formula, space group, case, theory, remark, result
ZrTaSe2Te2, P-3m1, "neutral Ta-on-Te antisite, 24-atom cell", HISS, -, density of states within about 0.4 eV of the Fermi level 0.324 states/eV per atom
Au2In2SnSb, P-4m2, -, r2SCAN+SOC, -, density of states within about 0.4 eV of the Fermi level 0.371 states/eV per atom
monoclinic Sc8C2N3, "C2/m, monoclinic", "B_C, substituted fraction x = 1/4", r2SCAN, "doubtful: the average over energy may be far from the value at the Fermi level itself, and can even change the other way", density of states within about 0.4 eV of the Fermi level 0.487 states/eV per atom
orthorhombic LaIrPtGa2, "Cmme, orthorhombic", "Zn_Ga (5-fold site), substituted fraction x = 1/12", PBEsol, -, density of states within about 0.4 eV of the Fermi level 0.502 states/eV per atom
CrAu6In, P4/mmm, "neutral Cr-on-In antisite, 32-atom cell", r2SCAN+rVV10, not the ground state, density of states within about 0.4 eV of the Fermi level 0.359 states/eV per atom; spin polarisation near the Fermi level 2.76 %; net spin moment of the cell 21.62 μB; largest spin moment on one atom 4.037 μB
orthorhombic NbRhSi, "Pnma, orthorhombic", -, HSE06, -, density of states within about 0.4 eV of the Fermi level 0.241 states/eV per atom
PdAu2Zn5, C2/m, "Pt substituting for Pd, 1 in 4", HSE06, -, density of states within about 0.4 eV of the Fermi level 0.198 states/eV per atom
TiNb2Ga4, I4/mmm, "W substituting for Ti, 1 in 4", optB88-vdW, -, density of states within about 0.4 eV of the Fermi level 0.484 states/eV per atom
tetragonal SrPdRhGe2, "P4/nmm, tetragonal", "Ge_Rh⁰, simulation box of 30 atoms", r2SCAN+SOC, -, density of states within about 0.4 eV of the Fermi level 0.429 states/eV per atom
L10 NbIr, -, "Ge_Ir, substituted fraction x = 1/16", PBEsol, -, density of states within about 0.4 eV of the Fermi level 0.767 states/eV per atom
Ca5Sn2Sb, Fmmm, "Pb substituting for Sn, 1 in 8", LDA, -, density of states within about 0.4 eV of the Fermi level 0.345 states/eV per atom
monoclinic Y2MgZn23, "Cm, monoclinic", -, TM, -, density of states within about 0.4 eV of the Fermi level 0.229 states/eV per atom